Simulation summary

When rhombohedral AlPd$_{2}$Fe$_{2}$ (R$\bar{3}$m) (on the lattice of Fe2Co2Al) is calculated with DFT (PBEsol) (remark: without LO-TO splitting), the ω$_{max}$(Γ) is 418 1/cm.

We ran r2SCAN meta-GGA on tetragonal AlGa$_{2}$MgCa (I$\bar{4}$m2) and found that its ρ$_{0}$ × λ (∥ c) is 36.43 10⁻¹⁶ Ω m².